Computed values

Zn2SnO4 (P4122), Co on Sn's site by r2SCAN (remark: this charge state isn't settled) -> distance from the Co atom to its nearest neighbour, O (charge +3) 1.86 Å, displacement of the Co atom from the lattice site (charge +3) 0.22 Å